First-principles data

CrRh (Pmma) by SevenNet-l3i5 (machine-learned potential) → enthalpy of formation -0.1 eV atom⁻¹
CuGa3Sb2Te2 (P-4m2) by HSE06 hybrid DFT → enthalpy of formation -0.3 eV atom⁻¹
LiCdBO3 (P-1) by r2SCAN meta-GGA → enthalpy of formation -2.1 eV atom⁻¹
Hf3TiN (Pm-3m) by WC (remark: doubtful: it includes the strain energy of another functional's geometry) → enthalpy of formation -0.8 eV atom⁻¹
Mo6Mn4CoPd (I4/mmm) by r2SCAN meta-GGA → enthalpy of formation 0.3 eV atom⁻¹
AuInBi (P6_3mc) by PET-OMat-S (machine-learned potential) → enthalpy of formation -0.1 eV atom⁻¹
TiMoSi4 (P4/mmm) by RPA@r2SCAN → enthalpy of formation -0.4 eV atom⁻¹
BaPdBi2 (Cmcm) by vdW-DF-cx → enthalpy of formation -0.7 eV atom⁻¹
CaC2N2S2 (C2/c) by HSE06 hybrid DFT → enthalpy of formation -0.4 eV atom⁻¹
ScIn2AlN4 (Pmm2) by r2SCAN+D3(BJ)-ATM → enthalpy of formation -0.8 eV atom⁻¹
Ti2SiSb3 (P-4m2) by AM05 (remark: doubtful: it includes the strain energy of another functional's geometry) → enthalpy of formation -0.5 eV atom⁻¹
BaAuAgGe2 (I-4m2) by r2SCAN meta-GGA → enthalpy of formation -0.4 eV atom⁻¹
In4AlP2As3 (R3m) by HSE06 hybrid DFT (remark: doubtful: it includes the strain energy of another functional's geometry) → enthalpy of formation -0.4 eV atom⁻¹
Rb2ZrClBr5 (I4mm) by mBEEF → enthalpy of formation -2.0 eV atom⁻¹
Zr2Cu3 (P4/nmm) by MACE-MPA-0 (machine-learned potential) → enthalpy of formation -0.1 eV atom⁻¹
ordered Ba0.75Ca0.25Te (Cmmm) by GGA-PBEsol → enthalpy of formation -1.7 eV atom⁻¹